First-principles data

the 1T-TaS2/GeSe monolayer contact was studied in r²SCAN+rVV10 with HSE06 band edges (remark: this method failed a lab check: a barrier's change between two contacts, against spectra), where its Schottky barrier height for electrons equals 1.743 eV and its Schottky barrier height for holes equals 0.127 eV.
R-3m CaCN2(01-12) on Pn-3m Cu2O(110) was studied in r²SCAN+rVV10 with HSE06 band edges, where its valence band offset ΔE_v (positive if lower in Cu2O) equals -1.09 eV and its conduction band offset ΔE_c (positive if lower in Cu2O) equals 1.82 eV.
the quartz-type SiO2 (0001)/Rh (001) interface was studied in r²SCAN+rVV10 with HSE06 band edges, where its Schottky barrier height for electrons equals 2.87 eV.
Within r²SCAN+rVV10, cubic PbSe (111) on top of corundum-type Mg4Nb2O9 (0001) is found to have an ideal work of separation of 0.78 J/m^2, a smallest cross-interface atomic separation of 2.59 Å and an interface dipole barrier of 0.73 eV.
the WSeTe/WTeSe vdW heterojunction was studied in r²SCAN+rVV10 with HSE06 band edges, where its conduction band offset ΔE_c (positive if lower in WTeSe) equals 0.677 eV.
tetragonal Ga2AsP (001) [zincblende (100)] on top of SiO2 (001) (I-42d) was studied in r²SCAN+rVV10, where its smallest cross-interface atomic separation equals 1.80 Å.
Within r²SCAN+rVV10 with HSE06 band edges, the Mo0.75W0.25Te2/WTeSe vdW heterojunction (remark: this method failed a lab check: barrier for holes) is found to have a valence band offset ΔE_v (positive if lower in Mo0.75W0.25Te2) of -0.357 eV.
Within r²SCAN+rVV10 with HSE06 band edges, tetragonal CdSiAs2 (110) deposited on tetragonal ZnSnP2 (110) (remark: not checked against measurements) is found to have a valence band offset ΔE_v (positive if lower in ZnSnP2) of 0.20 eV and a conduction band offset ΔE_c (positive if lower in ZnSnP2) of -0.06 eV.
Within r²SCAN+rVV10, I-42d CdSnAs2(101) on I-42d ZnSnSb2(101) is found to have a work of separation W_sep of 1.28 J/m^2, a min. cross-interface atomic distance of 2.46 Å and an interface dipole potential step of 0.06 eV.
CdS0.6875Te0.3125/Hg0.625Cd0.375S0.25Se0.75 on GaSb(001) was studied in HSE06 + spin-orbit coupling, where its conduction band offset ΔE_c (positive if lower in CdS0.6875Te0.3125) equals -0.891 eV, its valence band offset ΔE_v (positive if lower in Hg0.625Cd0.375S0.25Se0.75) equals 0.017 eV, its theoretical energy gap of CdS0.6875Te0.3125 equals 1.298 eV and its theoretical energy gap of Hg0.625Cd0.375S0.25Se0.75 equals 0.424 eV.
amorphous La0.6Al0.4O1.5 on SiGe was studied in r²SCAN with hybrid band edges (remark: a learned potential made the glass; this method failed its lab check), where its conduction band offset (La0.6Al0.4O1.5 relative to SiGe) equals 2.449 eV and its valence band offset (barrier for holes) equals 2.639 eV.
Within r2SCAN meta-GGA, VPt on Si(111) is found to have a γ_int of 0.33 J/m^2.
amorphous Ge0.9Ga0.1O1.95 on 4H-SiC was studied in r²SCAN with hybrid band edges (remark: a learned potential made the glass; this method failed a lab check: barrier for electrons), where its conduction band offset (Ge0.9Ga0.1O1.95 relative to 4H-SiC) equals -0.122 eV.
Cmce P(010) on R-3m RbHoS2(11-20) was studied in r²SCAN+rVV10, where its ideal work of separation equals 0.39 J/m^2, its smallest cross-interface atomic separation equals 3.18 Å and its interface dipole barrier equals 0.63 eV.
Within r²SCAN+rVV10, tetragonal Zr3GeO8 (001) on top of bcc Mo (100) (remark: this method missed its lab check) is found to have a film electronic permittivity (out-of-plane) of 4.56.
Y3Si5 on Ge(111) was studied in r²SCAN with HSE06 band edges, where its Schottky barrier height for electrons equals 0.11 eV and its Schottky barrier height for holes equals 0.55 eV.
tetragonal Ta3B2 (100) on top of orthorhombic RuP2 (001) was studied in r²SCAN+rVV10, where its smallest cross-interface atomic separation equals 2.04 Å and its interface dipole barrier equals -1.46 eV.
P63/mmc Zn(0001) on P-31m CaSb2O6(10-11) was studied in r²SCAN+rVV10 with HSE06 band edges (remark: this method failed a lab check: a barrier's change between two metals on one substrate), where its Schottky barrier height for electrons equals 1.09 eV and its Schottky barrier height for holes equals 3.71 eV.
Within r²SCAN+rVV10, orthorhombic GeAsSe (001) on top of rhombohedral Ga2O3 (01-12) is found to have an ideal work of separation of 0.53 J/m^2, a smallest cross-interface atomic separation of 2.74 Å and an interface dipole barrier of -0.94 eV.
Within r2SCAN meta-GGA, B in place of Si at the interface of C54-TiSi2(311) on Si(111) (1.3×10¹⁴ per cm²) (remark: another sort of site lies lower; a nearly equal site gives another shift; the contact is strongly strained; a lone dopant may differ; an idealized interface; this method failed its lab check) is found to have an energy of the impurity on an interstitial site within the C54-phase TiSi2 interior, measured from the main interface site of 0.16 eV.
Within r2SCAN meta-GGA, HfOs/3C-SiC (110) is found to have a γ_int of 2.06 J/m^2.
Within r²SCAN+rVV10 with HSE06 band edges, cubic GeTe (110) deposited on orthorhombic BaMgF4 (010) is found to have a valence band offset ΔE_v (positive if lower in BaMgF4) of 5.63 eV and a conduction band offset ΔE_c (positive if lower in BaMgF4) of -3.55 eV.
the β-Al1.25In0.25Ga0.5O3/β-(Al0.625Ga0.375)2O3 interface, (010) orientation, at the in-plane lattice constant of β-Ga2O3 was studied in a dielectric-dependent hybrid + spin-orbit coupling (remark: this method failed a lab check: barrier for holes), where its valence band offset ΔE_v (positive if lower in β-(Al0.625Ga0.375)2O3) equals -0.072 eV.
Within HSE06 + spin-orbit coupling, the ZnMgSe (37.5% Zn)/In0.3125Al0.6875As0.9375Sb0.0625 interface, (110) orientation, at the in-plane lattice constant of InP (remark: this method failed a lab check: barrier for electrons) is found to have a conduction band offset ΔE_c (positive if lower in Zn0.375Mg0.625Se) of 0.041 eV.
Within r²SCAN with HSE06 band edges, Al on AlN(10-10) (remark: this method failed its lab check) is found to have a Schottky barrier height for electrons of 2.28 eV and a Schottky barrier height for holes of 3.33 eV. Measurements on Al on AlN find a Schottky barrier for electrons of 1.76 eV (film).
Within HSE06 hybrid DFT, boron replacing silicon at the interface between NiSi(101) and Si(111) (at a coverage of 1.95 × 10¹⁴ atoms cm⁻²) (remark: the Fermi level reaches a band edge; an idealized interface; the same calculation in r2SCAN failed its lab check) is found to have a ΔSBH for electrons (doped − undoped) of 0.61 eV.
Within r²SCAN with HSE06 band edges, ZrSi/N-terminated diamond (001) (remark: this method failed its lab check) is found to have a Schottky barrier height for electrons of 3.78 eV and a Schottky barrier height for holes of 1.51 eV.
Within a dielectric-dependent hybrid + spin-orbit coupling, SrHfO3/SrZrO3 on SrHfO3(001) is found to have a valence band offset ΔE_v (positive if lower in SrZrO3) of 0.016 eV, a theoretical energy gap of SrHfO3 of 6.437 eV and a theoretical energy gap of SrZrO3 of 5.917 eV.
Within r2SCAN meta-GGA, ScIr2/3C-SiC (001) is found to have a γ_int of 1.13 J/m^2.
Within r²SCAN with HSE06 band edges, TiNi3/Si (001) (remark: this method failed its lab check) is found to have a Schottky barrier height for electrons of 0.38 eV and a Schottky barrier height for holes of 0.74 eV.
Within r²SCAN+rVV10, δ-NbN (100) on top of Heusler Co2MnSn (100) is found to have an ideal work of separation of 4.43 J/m^2, a smallest cross-interface atomic separation of 2.03 Å and a ΔΦ (NbN relative to Co2MnSn) of -0.64 eV.
cubic TiRu (111) on top of MAX-phase Zr2InN (0001) was studied in r²SCAN+rVV10, where its ideal work of separation equals 4.49 J/m^2, its smallest cross-interface atomic separation equals 2.42 Å and its ΔΦ (TiRu relative to Zr2InN) equals -0.34 eV.